DFT results

## orthorhombic CuAu2Ga2 in Cmc21
r2SCAN results
free-carrier plasma frequency: 5.68 eV
Fermi-surface rms average of v_F: 9.06 ×10⁵ m/s
λ × ρ_0: 15.6 ×10⁻¹⁶ Ω m²
lowest plasma frequency ω_p: 4.04 eV
largest principal plasma frequency: 7.36 eV
ρλ product along the best axis: 10.1 ×10⁻¹⁶ Ω m²

## trigonal InRhIrO6 in P-31c
r2SCAN results
free-carrier plasma frequency: 0.87 eV
Fermi-surface rms average of v_F: 1.33 ×10⁵ m/s
λ × ρ_0: 96.3 ×10⁻¹⁶ Ω m²
lowest plasma frequency ω_p: 0.76 eV
largest principal plasma frequency: 0.92 eV
ρλ product along the best axis: 91.7 ×10⁻¹⁶ Ω m²

## monoclinic V4Mo2Ga3C3 in C2/c
r2SCAN results
free-carrier plasma frequency: 3.41 eV
Fermi-surface rms average of v_F: 3.23 ×10⁵ m/s
λ × ρ_0: 14.9 ×10⁻¹⁶ Ω m²
lowest plasma frequency ω_p: 1.99 eV
largest principal plasma frequency: 3.95 eV
ρλ product along the best axis: 11.5 ×10⁻¹⁶ Ω m²

## rhombohedral Zr2Ni17 in R-3m
r2SCAN results
free-carrier plasma frequency: 3.09 eV
Fermi-surface rms average of v_F: 2.03 ×10⁵ m/s
λ × ρ_0: 13.2 ×10⁻¹⁶ Ω m²
lowest plasma frequency ω_p: 3.07 eV
largest principal plasma frequency: 3.10 eV
ρλ product along the best axis: 13.1 ×10⁻¹⁶ Ω m²

## orthorhombic YAgO in Cmce
r2SCAN results
free-carrier plasma frequency: 4.28 eV
Fermi-surface rms average of v_F: 6.16 ×10⁵ m/s
λ × ρ_0: 18.9 ×10⁻¹⁶ Ω m²
lowest plasma frequency ω_p: 1.82 eV
largest principal plasma frequency: 5.11 eV
ρλ product along the best axis: 14.1 ×10⁻¹⁶ Ω m²

## trigonal Cu8In3Sn in P3m1
r2SCAN results
free-carrier plasma frequency: 6.10 eV
Fermi-surface rms average of v_F: 10.3 ×10⁵ m/s
λ × ρ_0: 14.3 ×10⁻¹⁶ Ω m²
lowest plasma frequency ω_p: 5.54 eV
largest principal plasma frequency: 7.09 eV
ρλ product along the best axis: 11.3 ×10⁻¹⁶ Ω m²

## tetragonal Nb4VGe3 in I4/mcm
r2SCAN results
free-carrier plasma frequency: 2.25 eV
Fermi-surface rms average of v_F: 3.28 ×10⁵ m/s
λ × ρ_0: 35.1 ×10⁻¹⁶ Ω m²
lowest plasma frequency ω_p: 2.19 eV
largest principal plasma frequency: 2.35 eV
ρλ product along the best axis: 33.1 ×10⁻¹⁶ Ω m²

## Ti4NbS8 in R-3m
r2SCAN results
free-carrier plasma frequency: 3.02 eV
Fermi-surface rms average of v_F: 3.59 ×10⁵ m/s
λ × ρ_0: 22.1 ×10⁻¹⁶ Ω m²
lowest plasma frequency ω_p: 3.01 eV
largest principal plasma frequency: 3.02 eV
ρλ product along the best axis: 21.2 ×10⁻¹⁶ Ω m²